Compound	Space group	System	Functional	Bulk modulus [GPa]
CuAgK2O4	No. 47	-	r2SCAN+rVV10	63
AlOF	P-3	no spin	r2SCAN+rVV10	80
Ba2NBr	R-3m	-	r2SCAN+rVV10	45
PdRuBaSb2	No. 129	-	DFT-r2SCAN	67